Calculated properties

Q: What does r²SCAN+rVV10 give for ordered Rb$_{0.75}$K$_{0.25}$GaO$_{2}$ (P2$_{1}$2$_{1}$2$_{1}$, no. 19)?
A: The κ-weighted median phonon MFP (r2SCAN, BTE, 300 K) is 18.6 nm, the average LTC at room temperature excluding isotope scattering, from r2SCAN Boltzmann transport calculations is 1.31 W/mK and the r2SCAN BTE 4ph share of heat-carrying phonon scattering at room temperature is 21.0 %.